DFT results

TASK on r2SCAN geometries gives AlAs (F-43m) with a substitutional oxygen concentration of 1.4×10²¹ cm⁻³ (6.25% of the arsenic sublattice) (periodic array of neutral dopants, at the undoped r2SCAN lattice, site symmetry 3m, no spin-orbit coupling) (remark: not checked against measurements) a minority-spin energy shift of the lowest split CBM component (doped minus undoped) of -0.446 eV, a spectral weight, lowest split CBM level (minority spin) of 15 %, a shift due to doping of the second-lowest minority-spin level arising from the splitting of the conduction band minimum (CBM) of 0.052 eV, a spectral weight of the second-lowest-energy component of the split conduction band minimum in the minority-spin channel of 64 %, a doping-induced shift of the third-lowest level into which the conduction band edge splits, minority spin of 0.614 eV and a SW of the third-lowest conduction-band-edge sublevel, minority spin of 16 %. LAK on r2SCAN geometries gives 4H-SiC (space group P6₃mc) in which Mg replaces 6.25% of the C atoms (3.0×10²¹ cm⁻³) (periodic array of neutral dopants, site beside 4 Si (quasi-cubic), at the undoped r2SCAN lattice, site symmetry 1, no spin-orbit coupling) (remark: not checked against measurements; the structure may be peculiar to so small a cell; another form is close in energy, and other methods may prefer it; the conduction band edge is ill-defined) an energy of the lowest split conduction-band-edge level in the doped crystal relative to the undoped edge of -0.799 eV, a CB-edge spectral weight in the lowest split level of 7 %, an energy of the second-lowest split conduction-band-edge level in the doped crystal relative to the undoped edge of -0.173 eV, a CB-edge spectral weight in the 2nd-lowest split level of 23 %, a change in energy on doping of the third-lowest component of the split conduction band edge of -0.083 eV and a spectral weight of the third-lowest component of the split conduction band edge of 13 %. TASK on r2SCAN+rVV10 geometries predicts that HfS2, P-3m1 phase, with 4.17% of Hf replaced by Ta (6.2 × 10^20 cm^-3) (bulk layered crystal, periodic array of neutral dopants, at the undoped r2SCAN+rVV10 lattice, site symmetry -3m, no spin-orbit coupling) (remark: not checked against measurements; another form is close in energy, and other methods may prefer it) has an energy shift upon doping of the lowest majority-spin level of the split conduction band minimum of -0.596 eV, a share of spectral weight held by the lowest level resulting from the splitting of the majority-spin CBM of 12 %, a majority-spin energy shift due to doping of the second-lowest-lying level of the split conduction band bottom of -0.139 eV, a majority-spin weight of the second-lowest level split from the CBM of 48 %, a shift on doping of the third-lowest level of the split conduction band edge (majority spin) of 0.086 eV and a SW of the third-lowest conduction-band-edge sublevel, majority spin of 30 %. DFT-r2SCAN predicts that Ia-3 In2O3 with 9.5×10²⁰ Re atoms/cm³ occupying 3.12% of the In positions (periodic array of neutral dopants, site beside 6 O, at the undoped r2SCAN lattice, site symmetry -3, no spin-orbit coupling) (remark: not checked against measurements) has an energy shift upon doping of the lowest majority-spin level of the split conduction band minimum of -0.377 eV, a share of spectral weight held by the lowest level resulting from the splitting of the majority-spin CBM of 10 %, a majority-spin energy shift due to doping of the second-lowest-lying level of the split conduction band bottom of 0.042 eV and a majority-spin weight of the second-lowest level split from the CBM of 89 %. TASK on r2SCAN geometries predicts that ZnO:Mo (P63mc, [Mo] = 2.6×10²¹ cm⁻³, 6.25% of Zn sites) (periodic array of neutral dopants, at the undoped r2SCAN lattice, site symmetry m, no spin-orbit coupling) (remark: not checked against measurements; another form is close in energy, and other methods may prefer it; dopant states pin the Fermi level, so the carrier count is an estimate) has an energy shift upon doping of the lowest majority-spin level of the split conduction band minimum of -0.501 eV, a share of spectral weight held by the lowest level resulting from the splitting of the majority-spin CBM of 25 %, a majority-spin energy shift due to doping of the second-lowest-lying level of the split conduction band bottom of -0.251 eV, a majority-spin weight of the second-lowest level split from the CBM of 60 %, a shift on doping of the third-lowest level of the split conduction band edge (majority spin) of 0.663 eV and a SW of the third-lowest conduction-band-edge sublevel, majority spin of 8 %. LAK on r2SCAN geometries predicts that InAlP2 (P-4m2) with Te on 1.56% of the P sites (3.4×10²⁰ cm⁻³) (ordered alloy, periodic array of neutral dopants, at the undoped r2SCAN lattice, no spin-orbit coupling) (remark: not checked against measurements) has an energy of the lowest split conduction-band-edge level in the doped crystal relative to the undoped edge of -0.090 eV, a CB-edge spectral weight in the lowest split level of 46 %, an energy of the second-lowest split conduction-band-edge level in the doped crystal relative to the undoped edge of 0.008 eV and a CB-edge spectral weight in the 2nd-lowest split level of 50 %. TASK on r2SCAN geometries gives AlAs (F-43m) with a substitutional carbon concentration of 1.4×10²¹ cm⁻³ (6.25% of the aluminum sublattice) (periodic array of neutral dopants, at the undoped r2SCAN lattice, no spin-orbit coupling) (remark: not checked against measurements) an energy shift upon doping of the lowest majority-spin level of the split conduction band minimum of -0.100 eV, a share of spectral weight held by the lowest level resulting from the splitting of the majority-spin CBM of 89 %, a majority-spin energy shift due to doping of the second-lowest-lying level of the split conduction band bottom of 1.274 eV and a majority-spin weight of the second-lowest level split from the CBM of 9 %. TASK on r2SCAN geometries predicts that Fd-3m Ge_(1−x)Zn_x with x = 0.781% (3.4×10²⁰ substitutional Zn atoms per cm³) (periodic array of neutral dopants, at the undoped r2SCAN lattice, no spin-orbit coupling, conduction band edge taken at L) (remark: not checked against measurements) has an energy of the lowest split conduction-band-edge level in the doped crystal relative to the undoped edge of 0.034 eV, a CB-edge spectral weight in the lowest split level of 74 %, an energy of the second-lowest split conduction-band-edge level in the doped crystal relative to the undoped edge of 0.095 eV and a CB-edge spectral weight in the 2nd-lowest split level of 20 %.